At the DFT-r2SCAN level, BaPbGa4O8 (Pm) (on the lattice of BaPbAl4O8) shows a m_e* of 0.47 m_e. At the DFT-r2SCAN level, Mg₂Hg₂S₃Se (R3m, No. 160) shows a m_e* of 0.12 m_e.